Simulation summary

When the band of the symmetric Ru-C stretch of CH bonded to two C and Ru (2 modes per cell) at the reacting site after the step RuCp2 → Ru(C5H5)* + C5H5* on pristine Ru(0001) slab (1.0 nm² supercell) is calculated with DFT-PBEsol (remark: such values missed their lab check in r2SCAN+rVV10; the product may have lower forms), the harmonic freq. (intensity-weighted avg.) is 322 cm-1.
When the Zr(In)-O(i) complex in bixbyite indium(III) oxide (charge -1, C1 symmetry, local vibrational mode: the highest of 5) is calculated with RPBE at r²SCAN's lattice (remark: its lab check passed, but had no case like this), the harmonic vibrational frequency (80-site supercell, single k-point) is 739 cm-1.
We ran rev-vdW-DF2 on the band of the O-H stretch of OH bonded to Al (one mode per cell) at the reacting site after the step O-AlMe(OiPr)* + H2O → O-Al(OH)(OiPr)* + CH4 (earlier: AlMe2(OiPr) monomer binds at O-H and loses Me as CH4) on a-InGaZnO4 terminated by OH at an areal density of 6.9 nm⁻² (1.2 nm² supercell) (remark: such values missed their lab check in r2SCAN+rVV10; one small patch, and a learned potential made the glass; the product may have lower forms) and found that its vibrational frequency in the harmonic approximation is 3779 cm-1.
We ran RPBE at r²SCAN's lattice on the Al(La)-V(La) complex in hexagonal lanthana [No. 164] (charge -3, C1 but nearly Cs symmetry, local vibrational mode: the highest of 4) (remark: its lab check passed, but had no case like this) and found that its vibrational frequency in the harmonic approximation is 674 cm-1.
When the band of the bend of CH bonded to two C and Hf (mixed with the C-C stretch of CH bonded to two C and Hf; the 3rd highest in wavenumber of 5 such; 2 modes per cell) at the reacting site before the step O-Hf(C5H5)(OH)2* + H2O → O-Hf(OH)3* + CpH (earlier: HfCp(NMe2)3 binds at O-H and loses NMe2 as HNMe2, then H2O replaces the grafted group's NMe2 with OH, releasing HNMe2 (twice)) on α-cristobalite SiO2(101) with a single-silanol density of 4.9 nm⁻² (1.6 nm² supercell) is calculated with r²SCAN+rVV10 (remark: such values missed their lab check in r2SCAN+rVV10), the harmonic freq. (intensity-weighted avg.) is 1032 cm-1 and the harmonic vibrational frequency upon H-to-D isotopic substitution is 785 cm-1.
When the band of the antisymmetric Si-C stretch of CH3 bonded to Si (mixed with the Al-O stretch of OH bonded to two Al; rock of CH3 bonded to Si; 2 modes per cell) at the reacting site before the step O-SiMe3* + AlMe3 → O-AlMe2* + SiMe4 (earlier: SiMe3(NMe2) binds at O-H and loses NMe2 as HNMe2) on hydroxylated α-Al2O3(0001), with 15.3 bridging OH per nm² (1.4 nm² cell) is calculated with DFT-PBEsol (remark: such values missed their lab check in r2SCAN+rVV10), the harmonic freq. (intensity-weighted avg.) is 644 cm-1.
When the F(N)-P(N) complex in wurtzite gallium(III) nitride [No. 186] (charge +2, Cs symmetry, local vibrational mode: the highest of 4, in a phonon gap) is calculated with HSE06 at r²SCAN's lattice (remark: its lab check passed, but had no case like this), the harmonic vibrational frequency (72-site supercell, single k-point) is 512 cm-1.
When the band of the antisymmetric N-H stretch of weakly hydrogen-bonded NH2 bonded to Hf and Si (one mode per cell) at the reacting site before the step N-HfCl3* + N2H4 → N-HfCl2(NHNH2)* + HCl (earlier: HfCl4 binds at N-H and loses Cl as HCl) on β-Si3N4(0001) with 6.0 NH2 and 6.0 NH per nm² (1.5 nm² cell) is calculated with r²SCAN+rVV10 (remark: such values missed their lab check in r2SCAN+rVV10), the vibrational frequency in the harmonic approximation is 3559 cm-1 and the harmonic vibrational frequency upon H-to-D isotopic substitution is 2623 cm-1.
We ran HSE06 at r²SCAN's lattice on the H(i)-O(i) complex in hafnia [No. 29] (charge -1, at a 3-fold site of O, C1 symmetry, local vibrational mode: the 2nd highest of 3, a bend or wag of H across its bond to O) and found that its vibrational frequency in the harmonic approximation is 1118 cm-1.
When the O(P)-P(In) complex in zinc-blende indium(III) phosphide [No. 216] (charge +1, C3v symmetry, local vibrational mode: the 3rd highest of 7 found about its light atoms) is calculated with HSE06 at r²SCAN's lattice (remark: further local modes may be missing), the harmonic vibrational frequency (64-site supercell, single k-point) is 384 cm-1.
We ran DFT (r2SCAN) on interstitial C next to interstitial O in 4H-SiC [P63mc] (4H polytype, charge -1, Cs symmetry, local vibrational mode: the 2nd highest of 5 found about its light atoms) and found that its vibrational frequency in the harmonic approximation is 1067 cm-1, its harmonic LVM frequency (defect carbon as ¹³C instead of ¹²C) is 1059 cm-1, its ω_harm (¹⁶O→¹⁸O at defect O) is 1066 cm-1 and its wavenumber ν̃ in the harmonic approximation (C-13 replacing one C-12 atom 1.41 Å away from the defect's C) is 1041 cm-1.
We ran rev-vdW-DF2 on the band of the Ir-C stretch of CH3 bonded to Ir (one mode per cell) at the reacting site before the step Me* → CH2* + H* (earlier: Me is adsorbed alone) on pristine Ir(111) slab (1.0 nm² supercell) (remark: such values missed their lab check in r2SCAN+rVV10) and found that its vibrational frequency in the harmonic approximation is 492 cm-1.
When the Al(Y)-V(O) complex in cubic yttria (charge +2, C1 symmetry, local vibrational mode: the 3rd highest of 3) is calculated with PBEsol at r²SCAN's lattice (remark: its lab check passed, but had no case like this; the structure may be metastable in r2SCAN; may lie within the host's longitudinal optical band), the vibrational frequency in the harmonic approximation is 611 cm-1.
We ran DFT-PBEsol on the band of the antisymmetric Hf-Cl stretch of Cl bonded to Hf (mixed with the motion of the slab's own bonds; one mode per cell) at the reacting site after the step HfCl3* → HfCl2* + Cl* (earlier: HfCl4 dissociates at its bond to Cl) on bare Si(100), with buckled dimers (p(2×2)) (1.2 nm² cell) (remark: the product may have lower forms; less sure, as it couples to atoms that were held) and found that its vibrational frequency in the harmonic approximation is 395 cm-1.